DFT results

Compound & Space group & System & Theory & Calculated band gap E$_g$ [eV] \\
\hline
Co2NiCu2 & C2/m & -2% uniaxial strain along [010] & PBEsol & 0.0 \\
ZnTaNi$_2$ intermetallic & #123 & - & AM05 & 0.0 \\